When Ta3CSe3 in R-3, no. 148 is calculated with r2SCAN+rVV10, the average volume per atom is 18.4 Å3/atom.

We ran DFT-r2SCAN on SrCa3U2N6 (strontium calcium uranium nitride) in C2/m, no. 12 and found that its average volume per atom is 15.6 Å3/atom.